r2SCAN meta-GGA predicts that ZrPdAl5 (P4/mmm) has a nearest neighbours (Pd–Al) of 2.53 Å, a nearest neighbours (Al–Al) of 2.80 Å and a nearest neighbours (Zr–Al) of 2.88 Å.

r2SCAN meta-GGA predicts that MgPt5Au2 (I4/mmm) has a nearest neighbours (Mg–Pt) of 2.75 Å, a nearest neighbours (Pt–Pt) of 2.75 Å and a nearest neighbours (Au–Au) of 2.81 Å.

r2SCAN meta-GGA gives SrOs2F11 (I4/mcm) a nearest neighbours (Os–F) of 1.85 Å and a nearest neighbours (Sr–F) of 2.53 Å.

r2SCAN meta-GGA predicts that Y2MgIn (P4/mmm) has a nearest neighbours (Y–In) of 3.27 Å and a nearest neighbours (Y–Mg) of 3.27 Å.

r²SCAN+rVV10 predicts that C14H32MgN10O16 (P-1) has a nearest neighbours (Mg–O) of 2.05 Å.

r2SCAN meta-GGA gives Sr2Ag2In (C2/c) a nearest neighbours (Ag–Ag) of 2.85 Å, a nearest neighbours (Ag–In) of 2.93 Å and a nearest neighbours (Sr–Ag) of 3.29 Å.

r2SCAN meta-GGA predicts that Pd3Ga7 (Im-3m) has a nearest neighbours (Pd–Ga) of 2.58 Å.

r²SCAN+rVV10 predicts that GeF2 (P212121) has a nearest neighbours (Ge–F) of 1.83 Å.

r2SCAN meta-GGA gives ScCoZn3 (P-1) a nearest neighbours (Co–Zn) of 2.40 Å and a nearest neighbours (Sc–Co) of 2.53 Å.

r2SCAN meta-GGA predicts that BaCa(BO3)F (Cm) has a nearest neighbours (B–O) of 1.38 Å, a nearest neighbours (Ca–F) of 2.20 Å, a nearest neighbours (Ba–O) of 2.68 Å and a nearest neighbours (Ba–F) of 2.72 Å.

r2SCAN meta-GGA predicts that LuCu5 (F-43m) has a nearest neighbours (Cu–Cu) of 2.42 Å and a nearest neighbours (Lu–Cu) of 2.86 Å.

r2SCAN meta-GGA predicts that MnCo (Cmmm) has a nearest neighbours (Co–Co) of 2.43 Å and a nearest neighbours (Mn–Co) of 2.46 Å.